First-principles data

When monoclinic Nb3Al6Ga5ZnO24 (space group Cm) is calculated with r2SCAN, of the electrons alone, at long wavelengths, the refractive index is 2.097 and the birefringence is 0.581.

We ran HSE06, on the structure from r2SCAN, of the electrons alone, at long wavelengths on trigonal RuTiYO6 (space group P312) and found that its refractive index is 2.321 and its birefringence is 0.391.

When triclinic LaBaTlSi3O9 (space group P-1) is calculated with r2SCAN, of the electrons alone, at long wavelengths, the refractive index is 1.804 and the birefringence is 0.038.

When CsZr2Ti3NbO13 (space group P-1) is calculated with r2SCANh, of the electrons alone, at long wavelengths, the refractive index is 1.822 and the birefringence is 0.390.

When monoclinic V2TiO7 (space group C2) is calculated with r2SCAN+U, of the electrons alone, at long wavelengths, the refractive index is 2.502 and the birefringence is 0.319.

When orthorhombic CaAlO4B (space group Ccc2) is calculated with HSEsol, of the electrons alone, at long wavelengths, the refractive index is 1.581 and the birefringence is 0.045.

When orthorhombic CaVO3 (space group Pnma) is calculated with HSE06, on the structure from r2SCAN+U, of the electrons alone, at long wavelengths, the refractive index is 2.406 and the birefringence is 0.116.

We ran HSE06, on the structure from r2SCAN+U, of the electrons alone, at long wavelengths on monoclinic FeCaF5 (space group C2/c) and found that its refractive index is 1.476 and its birefringence is 0.026.

We ran r2SCANh, of the electrons alone, at long wavelengths on rhombohedral WUO6 (space group R-3) and found that its refractive index is 2.437 and its birefringence is 0.052.

When orthorhombic Ru8Zn3Te19 (space group Pmn21) is calculated with r2SCAN, of the electrons alone, at long wavelengths, the refractive index is 3.946 and the birefringence is 0.336.

We ran HSE06, on the structure from r2SCAN+U, of the electrons alone, at long wavelengths on Ca4CrTiV2O12 (space group P-1) and found that its refractive index is 2.385 and its birefringence is 0.036.

We ran PBEsol+U, of the electrons alone, at long wavelengths on AlCr2Nb3O12 (space group P2/c) and found that its refractive index is 2.473 and its birefringence is 0.138.